r2SCAN run on V_O near the a-ZrO₂/a-Al₂O₃ interface, distance to interface 1 = 0.1 Å, in a-Al₂O₃, neighbors 2 × Al, 1 × Zr, E_F − E_VBM(a-ZrO₂) = 0, μ from the O₂ molecule (remark: one site in one model; not checked against measurements) finished: ΔE_f, charge state +1 = 3.99 eV, ΔE_f, charge state 0 = 6.69 eV
DD-PBE0 on HSE06 geometries run on wurtzite GaN (P6₃mc), Mn_Ga–Fᵢ pair, charge 0, spin 3/2, about Cs symmetry, nucleus: Ga with 4 N at 1.94 to 1.98 Å, 3.22 Å from the atom with the most spin, mean of 2 alike finished: nuclear quadrupole coupling constant (NQCC) of gallium-69 = 8.49 MHz, local spin population from Voronoi analysis = 0.007 electrons
r2SCAN+rVV10//rev-vdW-DF2 run on elementary step *Hf(NH₃)Cl₂ → *Hf(HCl)(NH₂)Cl on the Hf/N-terminated (100) surface of HfN (remark: the same calculation in rev-vdW-DF2 missed its lab check; only an estimate, as no saddle converged) finished: transition-state energy relative to the adsorbed reactant = 1.71 eV
PBEsol on r2SCAN geometries run on B2 Nb1 (P6/mmm), Agᵢ (remark: not checked against measurements; it pushes an atom of B off its site) finished: solution energy of Ag relative to bulk Ag = 9.43 eV
r2SCAN run on Al3 Sc1 (Pm3̄m), L12, hydrostatic tensile loading finished: interatomic distance of the Al-Al neighbours stretched most by the load at an average linear strain of 10% = 3.176 angstrom
LDA run on monoclinic P21/c ZrO₂ co-doped with Al (6.25%) and W (3.12%) on the cation sublattice, zero pressure, one Zr₂₉Al₂WO₆₄ SQS (remark: not checked against measurements) finished: energy referenced to the polar Pca21 structure = -34.4 meV per formula unit
HSE06 run on O interstitial near the amorphous Al₂O₃/amorphous InGaZnO₄ interface, depth of 0.9 Å in amorphous Al₂O₃ from interface 2, 2 O neighbor(s) in charge state +2, 3 Al neighbor(s) in charge state -2, E_F = E_VBM of a-InGaZnO₄, referenced to molecular O₂ (remark: one site in one model; its depth differs with its charge; not checked against measurements) finished: ΔE_f, charge state +2 = -0.48 eV, ΔE_f, charge state +1 = -0.28 eV
ωB97M-V/C-PCM//B3LYP-D4 run on wet-etch step in which aqueous HF₂⁻ and NH₄⁺ together break the Si-N bond of the SiCN model Si(CH₃)₃-NHSiH₃, 1 M pre-complexed etchant, +3 explicit H2O, direct reaction, no adduct formed (remark: this method missed its lab check; the change with temperature is unreliable; ωB97M-V's Si-N barriers are far below those from measured etch rates) finished: base-10 logarithm of the per-bond Eyring rate in s⁻¹ at 80 °C and a pre-associated etchant concentration of 1 mol L⁻¹ = -0.8
r2SCAN run on (Al, Si)-codoped ZrO₂ in the antipolar Pbca structure (6.25% and 3.12% cation substitution, respectively, with compensating vacancies at 1.56% of O sites), zero pressure, one Zr₂₉Al₂SiO₆₃ SQS (remark: not checked against measurements) finished: smallest pseudocubic lattice constant = 5.042 angstrom, median of the three pseudocubic lattice parameters = 5.081 angstrom, longest pseudocubic lattice parameter = 5.209 angstrom
r2SCAN run on amorphous gallium zinc oxide with an atomic Ga:Zn ratio of 5:1, O atom (bonded to 3 Ga; 3.84 Å from the defect) at interstitial H (charge +1; as a hydroxyl; nearest metals Ga at 2.3 Å, Zn at 2.3 Å, Ga at 2.7 Å, Ga at 3.0 Å and Ga at 3.6 Å) (remark: such values missed their lab check; a learned potential made the glass) finished: electric quadrupole coupling constant C_Q of the O-17 nucleus = 4.47 MHz, asymmetry parameter of the nuclear quadrupole interaction = 0.46
r2SCAN+rVV10 run on otherwise clean Si₀.₅Ge₀.₅(001)-(2×1) strained to the Si lattice constant (−2.0%), reaction In(CH3)2* → InCH3* + CH3* (decomposition of an adsorbed fragment; the group's CH3 moves to a surface Si atom that is three or more bonds from its site, and its In atom bonds to a surface Si atom that is two bonds from its site) at the two atoms of one dimer (Si-In(CH3)2 and Si-CH3), 2.36 nm² simulation cell (remark: not checked against measurements; a state with two lone dangling bonds may have a lower, spin-polarized form; one random arrangement of the alloy; the initial surface has a lower form) finished: reaction energy (negative = exothermic) = -1.64 eV
r2SCAN run on α-Al₂O₃, Ga_Al–Y_Al pair, in the q = -2 charge state finished: q_Bader(O) averaged over 3 atoms 2.0 Å from the defect center = -1.60 e, q_Bader(O) averaged over 3 atoms 2.7 Å from the defect center = -1.61 e, q_Bader(Al) averaged over 3 atoms 2.9 Å from the defect center = 2.52 e, q_Bader(Al) averaged over 3 atoms 3.1 Å from the defect center = 2.51 e, q_Bader(O) averaged over 3 atoms 3.1 Å from the defect center = -1.64 e
r2SCAN run on interstitial Tl in amorphous Al₂O₃, charge state +1, averaged over the lowest-energy site in each cell (remark: this method missed its lab check; a learned potential made the glass) finished: nearest-neighbour distance from Tl = 2.49 angstrom
r2SCAN+rVV10 run on (101)-oriented alpha-cristobalite SiO₂ with 4.9 Q3 Si-OH surface sites per nm², band of the skeletal bend at C bonded to three C and Hf (mixed with the C-C stretch of CH3 bonded to C; the higher in wavenumber of 2 such; 2 modes per cell) at the reacting site after the step O-H* + Hf(MeCp)2Me(OMe) → O-Hf(MeCp)Me(OMe)* + MeCpH, slab model with a cell area of 1.6 nm² (remark: the product may have lower forms) finished: proportion of the band due to the named motion = 45 %
r2SCAN with semicore states run on amorphous multicomponent oxide with In, Ga and Zn cations in a mole ratio of 10:1:1, In atom (bonded to 6 O at 2.04 to 2.53 Å), non-defective cell, melt-quench realization 5 (remark: such values missed their lab check, which had only other elements; a learned potential made the glass) finished: C_Q(¹¹⁵In) = -328 MHz
binary-encounter-Bethe (BEB) theory on G0W0 levels//ωB97X-D3(BJ) run on gaseous CF2Br, name: bromodifluoromethyl radical (remark: not checked against measurements) finished: ⟨σ_ion v⟩ for Maxwellian electrons at kT_e = 2 eV = 1.2e-16 m³/s, ⟨σ_ion v⟩ for Maxwellian electrons at kT_e = 3 eV = 1.1e-15 m³/s, ⟨σ_ion v⟩ for Maxwellian electrons at kT_e = 5 eV = 8.1e-15 m³/s, ⟨σ_ion v⟩ for Maxwellian electrons at kT_e = 10 eV = 4.6e-14 m³/s